With PBEsol, quasi-harmonic to first order, we obtain for Li5Te2Br (P3m1) an orientationally averaged linear TEC α at T = 300 K (GGA-PBEsol) of 26.3 ×10⁻⁶ K⁻¹, a thermodynamic Gruneisen parameter γ_th from PBEsol at T = 300 K of 1.05 and a PBEsol temperature derivative of pressure at constant volume at 300 K of 1.67 MPa/K. Calculations on AgInGeSe4 (I-4) with r²SCAN+rVV10 yield a mass per unit volume of 5.59 g/cc, an E_hull (compound itself excluded from the hull) of -16 meV atom⁻¹ and an E_coh per atom of 3.39 eV per atom.